Computed values

(110)-oriented LiMgPtSb surface (F4̄3m), 9.1 Å film by r²SCAN → γ_surf 0.5 J m⁻²
(010)-oriented In₄AlAs₃Sb₂ surface (Cm), 8.7 Å film by vdW-DF2 (remark: doubtful: it includes the strain energy of another functional's geometry) → γ_surf 0.4 J m⁻²
(100)-oriented AcHO₂ surface (P2₁), 4.2 Å film by SevenNet-l3i5 (machine-learned potential) (remark: doubtful) → γ_surf 0.4 J m⁻²
Fe2CoGe (F-43m), (110) surface, 6.0 Å film by MACE-MPA-0 (machine-learned potential) → γ_surf 1.8 J m⁻²